Computed values

* TaNbWVS8 in Pmm2: SOGGA (remark: doubtful: it includes the strain energy of another functional's geometry) formation energy -1.01 eV per atom
* Ca3Lu4O9 in R3: HSE06 formation energy -3.34 eV per atom
* WCoNi2 in I4/mmm: HSE06 (remark: doubtful: it includes the strain energy of another functional's geometry) formation energy 0.26 eV per atom
* MnGa in R-3m: r2SCAN+rVV10 (remark: doubtful: it includes the strain energy of another functional's geometry) formation energy -0.19 eV per atom
* MgZn4S3Te2 in R3m: rev-vdW-DF2 (remark: doubtful: it includes the strain energy of another functional's geometry) formation energy -0.70 eV per atom
* Mn2IrSi in F-43m: PBEsol formation energy -0.40 eV per atom
* ScPdCu3Ni in R3m: PBEsol formation energy -0.37 eV per atom
* Al3Ga2P5 in Imm2: PBEsol formation energy -0.50 eV per atom